Computed values

When amorphous Al89Nb11 oxide is calculated with r²SCAN+rVV10 (remark: a learned potential made the glass), the specific heat capacity in the harmonic approximation at 100 K is 0.208 kJ/(kg K), the specific heat capacity in the harmonic approximation at 150 K is 0.366 kJ/(kg K), the specific heat capacity in the harmonic approximation at 200 K is 0.505 kJ/(kg K), the specific heat capacity in the harmonic approximation at 250 K is 0.620 kJ/(kg K), the specific heat capacity in the harmonic approximation at 300 K is 0.710 kJ/(kg K) and the specific heat capacity in the harmonic approximation at 400 K is 0.833 kJ/(kg K).

We ran r²SCAN+rVV10 on amorphous Si60H21N19 at 2.312 g/cm³ (remark: a learned potential made the glass) and found that its specific heat capacity in the harmonic approximation at 500 K is 0.994 kJ/(kg K) and its specific heat capacity in the harmonic approximation at 600 K is 1.05 kJ/(kg K).

When Si20Ge8.6Mg7.1O64.3 glass is calculated with r²SCAN+rVV10 (remark: a learned potential made the glass), the specific heat capacity in the harmonic approximation at 500 K is 0.852 kJ/(kg K) and the specific heat capacity in the harmonic approximation at 600 K is 0.900 kJ/(kg K).

We ran r²SCAN+rVV10 on Hf22.4Si13.8O46.6N17.2 glass (remark: a learned potential made the glass) and found that its specific heat capacity in the harmonic approximation at 500 K is 0.393 kJ/(kg K) and its specific heat capacity in the harmonic approximation at 600 K is 0.411 kJ/(kg K).

When germanium-sulfur glass (18 at.% Ge and 82 at.% S) is calculated with r²SCAN+rVV10 (remark: a learned potential made the glass), the specific heat capacity in the harmonic approximation at 100 K is 0.319 kJ/(kg K), the specific heat capacity in the harmonic approximation at 150 K is 0.418 kJ/(kg K), the specific heat capacity in the harmonic approximation at 200 K is 0.484 kJ/(kg K), the specific heat capacity in the harmonic approximation at 250 K is 0.526 kJ/(kg K), the specific heat capacity in the harmonic approximation at 300 K is 0.554 kJ/(kg K) and the specific heat capacity in the harmonic approximation at 400 K is 0.585 kJ/(kg K).

We ran r²SCAN+rVV10 on Ti29.7Si3.7O66.7 glass (remark: a learned potential made the glass) and found that its specific heat capacity in the harmonic approximation at 500 K is 0.833 kJ/(kg K) and its specific heat capacity in the harmonic approximation at 600 K is 0.868 kJ/(kg K).

We ran r²SCAN+rVV10 on Si34.1La4.2B3.8O13.3N44.6 glass (remark: a learned potential made the glass) and found that its specific heat capacity in the harmonic approximation at 500 K is 0.803 kJ/(kg K) and its specific heat capacity in the harmonic approximation at 600 K is 0.860 kJ/(kg K).

We ran r²SCAN+rVV10 on In20.4Ga12.8Al6.8O60 glass (remark: a learned potential made the glass) and found that its specific heat capacity in the harmonic approximation at 500 K is 0.508 kJ/(kg K) and its specific heat capacity in the harmonic approximation at 600 K is 0.525 kJ/(kg K).

We ran r²SCAN+rVV10 on C:H glass (74 at.% C and 26 at.% H, mass density 2.023 g cm⁻³) (remark: a learned potential made the glass) and found that its specific heat capacity in the harmonic approximation at 500 K is 1.48 kJ/(kg K) and its specific heat capacity in the harmonic approximation at 600 K is 1.69 kJ/(kg K).

When Ta24.6Hf4.7O70.8 glass is calculated with r²SCAN+rVV10 (remark: a learned potential made the glass), the specific heat capacity in the harmonic approximation at 500 K is 0.342 kJ/(kg K) and the specific heat capacity in the harmonic approximation at 600 K is 0.355 kJ/(kg K).

When germanium-selenium-sulfur glass (8 at.% Ge, 36 at.% Se and 56 at.% S) is calculated with r²SCAN+rVV10 (remark: a learned potential made the glass), the specific heat capacity in the harmonic approximation at 100 K is 0.280 kJ/(kg K), the specific heat capacity in the harmonic approximation at 150 K is 0.348 kJ/(kg K), the specific heat capacity in the harmonic approximation at 200 K is 0.390 kJ/(kg K), the specific heat capacity in the harmonic approximation at 250 K is 0.416 kJ/(kg K), the specific heat capacity in the harmonic approximation at 300 K is 0.432 kJ/(kg K) and the specific heat capacity in the harmonic approximation at 400 K is 0.451 kJ/(kg K).

We ran r²SCAN+rVV10 on Al28.6Hf3.8Zr3.8Si1.9O61.9 glass (remark: a learned potential made the glass) and found that its specific heat capacity in the harmonic approximation at 100 K is 0.183 kJ/(kg K), its specific heat capacity in the harmonic approximation at 150 K is 0.311 kJ/(kg K), its specific heat capacity in the harmonic approximation at 200 K is 0.422 kJ/(kg K), its specific heat capacity in the harmonic approximation at 250 K is 0.513 kJ/(kg K), its specific heat capacity in the harmonic approximation at 300 K is 0.584 kJ/(kg K) and its specific heat capacity in the harmonic approximation at 400 K is 0.681 kJ/(kg K).

When titanium-zinc-nitrogen glass (62 at.% Ti, 12 at.% Zn and 26 at.% N) is calculated with r2SCAN (remark: a learned potential made the glass; some cells are partly ordered), the specific heat capacity in the harmonic approximation at 500 K is 0.562 kJ/(kg K) and the specific heat capacity in the harmonic approximation at 600 K is 0.574 kJ/(kg K).

When tantalum-gold-titanium glass (56 at.% Ta, 35 at.% Au and 9 at.% Ti) is calculated with r2SCAN (remark: a learned potential made the glass; some cells are partly ordered), the specific heat capacity in the harmonic approximation at 500 K is 0.141 kJ/(kg K) and the specific heat capacity in the harmonic approximation at 600 K is 0.142 kJ/(kg K).

We ran r²SCAN+rVV10 on germanium-antimony-sulfur glass (30 at.% Ge, 33 at.% Sb and 37 at.% S) (remark: a learned potential made the glass) and found that its specific heat capacity in the harmonic approximation at 100 K is 0.217 kJ/(kg K), its specific heat capacity in the harmonic approximation at 150 K is 0.266 kJ/(kg K), its specific heat capacity in the harmonic approximation at 200 K is 0.292 kJ/(kg K), its specific heat capacity in the harmonic approximation at 250 K is 0.306 kJ/(kg K), its specific heat capacity in the harmonic approximation at 300 K is 0.315 kJ/(kg K) and its specific heat capacity in the harmonic approximation at 400 K is 0.324 kJ/(kg K).

When SiC19 glass (mass density 3.284 g cm⁻³) is calculated with r²SCAN+rVV10 (remark: a learned potential made the glass), the specific heat capacity in the harmonic approximation at 500 K is 1.17 kJ/(kg K) and the specific heat capacity in the harmonic approximation at 600 K is 1.34 kJ/(kg K).